DFT results

lithium bismuthate (Pnna); DFT (r2SCAN); E_f: -1.33 eV per atom
NiS2O7 (P21/c); r2SCAN+U; E_f: -1.44 eV per atom
CdNi12O6(OH)10F4 (C2/m); r2SCAN+U; mass per unit volume: 5.05 g/cm^3; energy above the convex hull of competing phases: 20 meV per atom
NbGeAs(001) slab (P4/nmm), slab: large; the study of adsorption in BEEF-vdW (on RPBE's structures); BEEF-vdW ensemble uncertainty in the H adsorption energy: 0.08 eV